r²SCAN gives an O atom (bonded to 1 In and 3 Zn; 2.50 Å from the defect) at an O vacancy holding two H (charge 0; as two H on metals; the missing O was bonded to 2 Ga and 1 Zn; nearest metals Ga at 1.9 Å, Zn at 2.1 Å, Ga at 2.5 Å, Ga at 3.1 Å and Zn at 3.4 Å) in amorphous InGaZnO4 (remark: not checked against measurements; a learned potential made the glass; with the core hole its sign may differ) an initial-state O 1s binding-energy shift (relative to its element's mean in the defect-free film) of -0.05 eV and an initial-state O 1s binding-energy shift (relative to the same atom without the defect) of -0.38 eV.
r2SCAN on r2SCAN+rVV10 geometries gives a surface O atom (bonded to H and Si, and to Al of the adsorbate; donating an H bond to O; 0.2 Å below the adsorbate-free surface's top heavy atom) beside intact adsorbed Al2Me6 on α-cristobalite SiO$_2$(101) slab with single (Q3) silanols at a coverage of 4.9 nm⁻² (coverage 0.61 × 10¹⁴ cm⁻²) (remark: partly dissociated, with a bond stretched by over 18%) a Bader charge of O (ground state) of -1.57 e and a Bader charge of O (with the core hole, counting its charge) of -1.10 e.
r²SCAN gives S on O's site next to interstitial H in monoclinic HfO2 (P21/c) (charge +1, on the O site with 3 Hf at 2.04 to 2.14 Å) a Bader charge of Hf (one atom 4.2 Å from the defect's centre) of 2.56 e, a Bader charge of O (one atom 4.4 Å from the defect's centre) of -1.34 e, a Bader charge of Hf (one atom 4.4 Å from the defect's centre) of 2.64 e and a Bader charge of O (one atom 6.1 Å from the defect's centre) of -1.33 e.